First-principles data

[PBEsol] Pt₇Ni [I4/mmm, tetragonal] (remark: not the ground state): density of electronic states g(E) within roughly 0.4 eV on either side of the Fermi level = 1.562 states/eV per atom, largest local spin magnetic moment μ_spin = 0.585 μ_B, highest zone-center phonon frequency of the computed cell = 214.1 cm⁻¹
[TM] Al₃SbAs₂ [P3̄m1, trigonal], ordered, space group P3̄m1, 33% unlike pairs: density of electronic states g(E) within roughly 0.4 eV on either side of the Fermi level = 0.301 states/eV per atom
[r2SCAN] Ti₅Ni₆Al [Immm, orthorhombic]: density of electronic states g(E) within roughly 0.4 eV on either side of the Fermi level = 1.029 states/eV per atom
[PBEsol] In₅AlN₄As₂ [P3m1, trigonal], with the lattice vectors of In₅AlN₄P₂: density of electronic states g(E) within roughly 0.4 eV on either side of the Fermi level = 0.154 states/eV per atom
[HSEsol] W₇Co₆ [R3̄m, rhombohedral], (101̄0) plane strained biaxially by +1.2%: density of electronic states g(E) within roughly 0.4 eV on either side of the Fermi level = 0.518 states/eV per atom
[r2SCAN] Ni9GeSb2 [P4/mmm]: density of electronic states g(E) within roughly 0.4 eV on either side of the Fermi level = 0.685 states/eV per atom
[r2SCAN+rVV10] HfSnTe₄ [P3̄m1, trigonal], under an applied pressure of 2 GPa: density of electronic states g(E) within roughly 0.4 eV on either side of the Fermi level = 0.297 states/eV per atom
[PBEsol] GdScCu₄ [P2₁/m, monoclinic]: density of electronic states g(E) within roughly 0.4 eV on either side of the Fermi level = 0.716 states/eV per atom, spin polarisation of the electronic states near the Fermi level = -5.57 %, highest zone-center phonon frequency of the computed cell = 240.3 cm⁻¹, largest local spin magnetic moment μ_spin = 7.024 μ_B, ΔE relative to the Pmna configuration = -0.525 meV per atom